AuBaO2 (P6_3/mmc, no. 194), fluorine substitutional on oxygen (F_O), site fraction 1/16; LDA (remark: doubtful: it includes the strain energy of another functional's geometry); ΔE_sub -1.96 eV
TaNb2AlB8 (P6/mmm), W substituting for Ta, 1 in 4; AM05 (remark: doubtful: it includes the strain energy of another functional's geometry); ΔE_sub 1.69 eV
Sc8CAs3S3 (R-3m, no. 166), phosphorus substitutional on arsenic (P_As), site fraction 1/6; vdW-DF2 (remark: doubtful: it includes the strain energy of another functional's geometry); ΔE_sub -0.62 eV
HgCu2SiSeTe3 (Cm, no. 8), cadmium substitutional on mercury (Cd_Hg), site fraction 1/4; r²SCAN; ΔE_sub -0.72 eV
AlZr3N (Cmcm, no. 63), tantalum substitutional on zirconium (Ta_Zr) (14-fold site), site fraction 1/18; optPBE-vdW; ΔE_sub 0.77 eV
Sr4GeTeI2 (P2/m, no. 10), antimony substitutional on germanium (Sb_Ge), site fraction 1/4; PBEsol+D3(BJ) (remark: doubtful: it includes the strain energy of another functional's geometry); ΔE_sub -1.25 eV
ordered Ta0.5Nb0.5As0.5P0.5 (Pc, no. 7), zirconium substitutional on tantalum (Zr_Ta) (site 1 of 2), site fraction 1/8; HSE (remark: doubtful: it includes the strain energy of another functional's geometry); ΔE_sub -0.59 eV
BaCa2Mg (C2/m), Cs substituting for Ba, 1 in 8; HSE; ΔE_sub 1.26 eV
Cu3AsSe4 (P-43m, no. 215), antimony substitutional on selenium (Sb_Se), site fraction 1/16; optPBE-vdW (remark: doubtful: it includes the strain energy of another functional's geometry); ΔE_sub 0.78 eV
Ta5Si3 (pentatantalum trisilicide) (Fmmm, no. 69), cadmium substitutional on tantalum (Cd_Ta) (4-fold site), site fraction 1/20; MS0 (remark: doubtful: it includes the strain energy of another functional's geometry); ΔE_sub 3.18 eV
Ga2AlSb3 (P31m), Sn substituting for Al, 1 in 6; r²SCAN (remark: doubtful); ΔE_sub 1.13 eV
AgMgCa4 (P4/mmm, no. 123), cadmium substitutional on silver (Cd_Ag), site fraction 1/4; PET-OMat-S (machine-learned potential); ΔE_sub -0.01 eV